DFT results

NiHf2Ge2(010) slab (C2/m), d_slab = 5.9 Å by SG4 → DOS within ~0.2 eV of EF 0.854 states/eV per atom
MoTe2 (P6_3mc), two-dimensional structure, 1 ML by rVV10 → cleaving energy 0.43 J m⁻²
MgCa2O3 (P-3m1) by MACE-MPA-0 (machine-learned potential) → Hill-averaged shear modulus GH 75.30 GPa, E_VRH 185.4 GPa, single-crystal elastic constant C11 209.7 GPa, single-crystal elastic constant C12 73.32 GPa, single-crystal elastic constant C13 55.81 GPa, single-crystal elastic constant C33 244.5 GPa
YPt2Zn (P4/mmm), neutral Pt-on-Y antisite, 32-atom cell by DFT-PBEsol → DOS within ~0.4 eV of EF 0.304 states/eV per atom
Cd2ZnS2Te (Imm2), (010) surface, 6.3 Å film by DFT-PBEsol → electron affinity 4.09 eV
MoWTaSi6 (I4mm), neutral Si vacancy defect (next to 4 Mo, 5 Si and 1 W), pure-element reservoirs, 36-atom supercell by DFT-HSE06 (remark: doubtful: it includes the strain energy of another functional's geometry) → formation energy E_f 3.55 eV
chalcopyrite ZnGeSb2, neutral Zn vacancy defect, pure-element reservoirs, 32-atom supercell by PET-MAD-S 1.6 (machine-learned potential) → formation energy E_f 1.45 eV
MoCs2OCl5 (I4mm), substitutional N impurity at the O site, on 1 of 4 sublattice sites by DFT-r2SCAN → net spin magnetization integrated over the cell 3 Bohr magnetons, maximum site-projected spin moment 0.480 Bohr magnetons
ZnAl2SnO6 (R3), Sb substituting for Sn, 1 in 4 by DFT (LDA) → net spin magnetization integrated over the cell 0.926 Bohr magnetons, maximum site-projected spin moment 0.438 Bohr magnetons
Al2CuTi2 (Fmm2) by DFT-r2SCAN → DOS within ~0.4 eV of EF 0.638 states/eV per atom
BiIr2AsS2 (P2_1) by PET-OMAD-S (machine-learned potential) → Hill-averaged shear modulus GH 86.02 GPa, E_VRH 217.6 GPa, maximum zone-centre vibrational frequency of the computational cell 379.3 cm⁻¹, formation energy referenced to the P213 phases of IrBiS and IrAsS 53.59 meV/atom, Hill-averaged Poisson ratio 0.265, polycrystalline P-wave velocity 4.852 km s⁻¹
Na5HCl3F (Cm) by DFT-HSE06 → theoretical energy gap 5.23 eV
Zn3Au2Y3, thin film exposing the (010) face, ~10 Å thick, indexed on the ordered crystal's axes by BEEF-vdW → DOS within ~0.2 eV of EF 0.920 states/eV per atom
MgBaS2O8 (R-3), substitutional Nb impurity at the S site, on 1 of 8 sublattice sites by SevenNet-l3i5 (machine-learned potential) → substitution energy -0.71 eV
Na3GaI4 (I4/mmm), (100) surface, 9.6 Å film by HSE12 → ionization energy 5.51 eV
Sr2CuO3 (Immm), Se substituting for O (next to 2 Cu), 1 in 15 by DFT-HSE06 → substitution energy 3.38 eV
Ca2Ti2SnO8 (C2/m), (110) surface, 10.5 Å film by DFT-HSE06 → theoretical energy gap 4.74 eV
Ga6NAs4Sb (Cm), neutral Ga interstitial, 36-atom cell by DFT-HSE06 → DOS within ~0.4 eV of EF 0.119 states/eV per atom
Zn3PdY3Si2 (P31m), neutral Pd interstitial, 27 atoms/cell by r2SCAN+D3(BJ) → DOS within ~0.4 eV of EF 0.389 states/eV per atom
CuY3Mg3Ge2(10-10) slab (P-62m), d_slab = 6.2 Å by WC → WF 2.59 eV
Ta2TiK3O9 (P-3m1) by r2SCAN+rVV10 → DOS within ~0.4 eV of EF 0.368 states/eV per atom
WTi6O12(11-20) slab (R-3), d_slab = 9.0 Å by DFT-PBEsol → maximum site-projected spin moment 0.512 Bohr magnetons
Sn8AuCu (C222) by DFT (LDA) (remark: doubtful: it includes the strain energy of another functional's geometry) → formation enthalpy -0.02 eV atom⁻¹
Al5Ir4Ti (P4/mmm) by MACE-MPA-0 (machine-learned potential) → single-crystal elastic constant C44 123.7 GPa, Hill-averaged Poisson ratio 0.307, polycrystalline P-wave velocity 5.475 km s⁻¹, polycrystalline shear wave velocity 2.891 km s⁻¹, Debye temperature ΘD from the average sound velocity 398.0 K
Y2Mg4Ca3(0001) slab (P-3m1), d_slab = 10.2 Å by DFT-HSE06 → WF 2.68 eV
Nb4Ba5LiO15 (R-3m), neutral O vacancy defect (site 1 of 3), pure-element reservoirs, 25-atom supercell by DFT-r2SCAN → formation energy E_f 6.79 eV
Sn2In4Au3(100) slab (I-4m2), d_slab = 7.0 Å by DFT-PBEsol (remark: doubtful) → DOS within ~0.2 eV of EF 0.483 states/eV per atom
TeSe2 (R-3m), two-dimensional structure, 5L by rVV10 → cleaving energy 0.46 J m⁻²
InGa2As2Sb (Imm2), (100) surface, 4.2 Å film by HSE03 → theoretical energy gap 1.78 eV
Al3Ni2Co6Rh (Fmmm), neutral N interstitial defect, pure-element reservoirs, 36-atom supercell by r2SCAN+rVV10 (remark: doubtful: it includes the strain energy of another functional's geometry) → formation energy E_f 0.12 eV
LaBr2, S substituting for Br in a sheet, 1 in 24 by SevenNet-0 (machine-learned potential) → substitution energy -0.60 eV
KLaTi2O6 (C2/m), neutral O vacancy (2-fold site), 30-atom cell by TASK → theoretical widest band gap in the vicinity of the Fermi level 3.781 eV, theoretical gap between the highest occupied and lowest unoccupied levels 0.851 eV